DFT results

Q: What does DFT-PBEsol give for CsNa$_2$P (R$\bar{3}$m) (lattice fixed to that of CsNa$_2$As) (remark: doubtful: the gap is so narrow that the bands may be inverted)?
A: The mean electron mass is 0.08 electron masses.

Q: What does DFT-HSE06 give for KGaPbS$_4$ (I$\bar{4}$) (lattice fixed to that of KGaSnS$_4$)?
A: The mean electron mass is 0.69 electron masses.

Q: What does DFT-r2SCAN give for Ti$_3$Pt$_2$NiSi$_3$ (P3m1) (+2% [11$\bar{2}$0] uniaxial strain, lateral dimensions fixed) (remark: doubtful)?
A: The mean electron mass is 2.07 electron masses.

Task: estimate the DFT-PBEsol result for Rb$_2$InBiCl$_6$ (R3) (lattice fixed to that of K$_2$InBiCl$_6$).
Answer: mean electron mass 0.45 electron masses

Q: What does DFT (LDA) give for ZrOs$_2$Sn (Fm$\bar{3}$m) (remark: doubtful: the gap is so narrow that the bands may be inverted)?
A: The mean electron mass is 0.52 electron masses.

Task: estimate the DFT-PBEsol result for Ba2LaNbO6 (C2/m).
Answer: mean electron mass 0.77 electron masses

Q: What does TPSS give for Sc$_3$Ga$_2$Al$_3$P$_8$ (Cmm2) ((001) biaxial strain, ε = +0.8%)?
A: The mean electron mass is 0.36 electron masses.

Q: What does DFT-PBEsol give for Rb$_2$TeO$_2$F$_4$ (I4/m)?
A: The mean electron mass is 0.89 electron masses.

Q: What does DFT-PBEsol give for ordered Ga$_{0.5}$Al$_{0.5}$P$_{0.25}$Sb$_{0.75}$ (P1) (42% unlike-species pairs, P1 ordering)?
A: The mean electron mass is 0.08 electron masses.

Q: What does r2SCAN+D3(BJ) give for C$_{10}$H$_8$As$_3$O$_6$Ta (C2)?
A: The mean electron mass is 1.08 electron masses.

Task: estimate the DFT-PBEsol result for ordered In$_{0.5}$Al$_{0.5}$P (P$\bar{4}$m2).
Answer: mean electron mass 0.34 electron masses

Task: estimate the r2SCAN+rVV10 result for Ge3SiC4 (P-6m2) (-1% uniaxial strain along [11-20]).
Answer: mean electron mass 0.37 electron masses

Task: estimate the DFT-PBEsol result for hexagonal Gd2O3 (P-3m1) (remark: doubtful).
Answer: mean electron mass 3.14 electron masses

Q: What does DFT-r2SCAN give for LiF$_2$H (R$\bar{3}$m)?
A: The mean electron mass is 0.76 electron masses.

Task: estimate the DFT-r2SCAN result for ScBN$_2$ (Pmma).
Answer: mean electron mass 0.33 electron masses

Q: What does rev-vdW-DF2 give for C6H14F2N2O10Sn2 (P-1) (at 1 GPa) (remark: doubtful)?
A: The mean electron mass is 3.07 electron masses.

Task: estimate the rMS-RPBEl result for Mg$_2$MnCl$_6$ (C2/m) (in the ferromagnetic phase) (remark: doubtful).
Answer: mean electron mass 2.24 electron masses

Q: What does r2SCAN+D3(BJ) give for CO2 (Pbcn) (at 3 GPa)?
A: The mean electron mass is 0.76 electron masses.

Q: What does DFT-r2SCAN give for 2H-barium nickelate (+2% biaxial strain in the (0001) plane) (remark: doubtful)?
A: The mean electron mass is 1.63 electron masses.

Task: estimate the DFT-r2SCAN result for ordered Zn$_{2.5}$Cd$_{0.5}$BPO$_7$ (P1).
Answer: mean electron mass 0.45 electron masses

Q: What does DFT-PBEsol give for Mg5BeNiS8 (Immm) (remark: doubtful: the gap is so narrow that the bands may be inverted)?
A: The mean electron mass is 0.48 electron masses.

Q: What does DFT-PBEsol give for Cs$_2$HfF$_6$ (Fm$\bar{3}$m)?
A: The mean electron mass is 0.49 electron masses.

Q: What does SOGGA11 give for ordered SrZr$_{0.5}$Hf$_{0.5}$O$_3$ (C2/m)?
A: The mean electron mass is 0.62 electron masses.

Q: What does TASK give for Cs2SCl2Br4 (I4/mmm)?
A: The mean electron mass is 0.85 electron masses.

Task: estimate the DFT-r2SCAN result for ordered Sn$_{0.25}$Ge$_{0.25}$Si$_{0.5}$O$_2$ (Pm) (lattice fixed to that of TiGeSi$_2$O$_8$).
Answer: mean electron mass 0.41 electron masses

Q: What does DFT-PBEsol give for BaSi$_7$P$_{10}$ (P1)?
A: The mean electron mass is 0.33 electron masses.

Task: estimate the DFT-r2SCAN result for La$_3$AlO$_6$ (R$\bar{3}$) (pressure: 9 GPa) (remark: doubtful).
Answer: mean electron mass 2.56 electron masses

Q: What does GLLB-SC give for C$_4$Cl$_4$S$_3$ (P$\bar{1}$)?
A: The mean electron mass is 2.44 electron masses.

Task: estimate the GAM result for KIrO$_2$ (P$\bar{3}$m1).
Answer: mean electron mass 1.11 electron masses

Q: What does DFT-r2SCAN give for ordered Ca$_2$AlGeAs$_{0.5}$P$_{0.5}$ (Pm) (remark: doubtful: the gap is so narrow that the bands may be inverted)?
A: The mean electron mass is 0.30 electron masses.

Task: estimate the r2SCAN+D3(BJ) result for CIN (P4/nmm).
Answer: mean electron mass 1.22 electron masses

Q: What does r2SCAN+D3(BJ) give for C$_{18}$H$_{10}$Cl$_2$N$_2$ (P2$_1$/c) (remark: doubtful)?
A: The mean electron mass is 3.67 electron masses.